Computed values

Task: estimate the r2SCAN result for calcium on the titanium site (CaTi) in LN-type zinc metatitanate (1 in 8).
Answer: net spin moment of the cell 2 μB and largest spin moment on one atom 0.209 μB

Task: estimate the PBEsol0 result for chlorine on the oxygen site (ClO) (6-fold site) in 6H-perovskite Ba₃LaRu₂O₉ (1 in 18).
Answer: net spin moment of the cell 5 μB and largest spin moment on one atom 0.889 μB

Task: estimate the r2SCAN result for vanadium on the lead site in lead diselenide in #140 (6.25% V) (remark: doubtful: the moment doesn't fit the electron count, so bands are partly filled on this k-mesh).
Answer: net spin moment of the cell 2 μB and largest spin moment on one atom 2.121 μB

Q: What does r2SCAN+rVV10 give for beryllium on the nickel site (BeNi) in gamma-nickel(II) orthosilicate (12.5% Be)?
A: The net spin moment of the cell is 14 μB and the largest spin moment on one atom is 1.679 μB.

Q: What does revTPSS give for Bi substituting for S (site 1 of 6) in MgCd2S3 in P3m1 (1 in 18)?
A: The net spin moment of the cell is 1 μB and the largest spin moment on one atom is 0.479 μB.

Task: estimate the PBEsol result for ruthenium on the iridium site (RuIr) in Cs₃IrO₄ in #139 (1 in 4).
Answer: net spin moment of the cell 7 μB and largest spin moment on one atom 0.751 μB

Task: estimate the WC result for a neutral titanium self-interstitial (Tiᵢ) in ZnTiNb₂O₈ in #3 (24-atom cell) (remark: doubtful: the moment doesn't fit the electron count, so bands are partly filled on this k-mesh).
Answer: net spin moment of the cell 1.879 μB and largest spin moment on one atom 0.602 μB

Q: What does TASK give for tin on the arsenic site (SnAs) in H₆AsNO₄ in #122 (1 in 4)?
A: The net spin moment of the cell is 0.996 μB.